r²SCAN predicts that scandium orthoniobate in C2/m has a V/N of 13.8 Å³ per atom.
r²SCAN+rVV10+SOC predicts that Tl2Pb2S3 in C2/m (+2% biaxial strain in the (001) plane) has a V/N of 28.1 Å³ per atom.